First-principles data

At the PBEsol level, Mg2Rh5CoB2 [P4/mbm, No. 127] shows a N(E) within ~0.4 eV of EF of 0.567 states/eV per atom, a spin polarization near the Fermi level of -34.56 % and a largest local spin magnetic moment μ_spin of 2.034 μ_B.

At the vdW-DF2 level, Y2Pt4NiAl3 [P-4m2, No. 115] shows a N(E) within ~0.4 eV of EF of 0.570 states/eV per atom.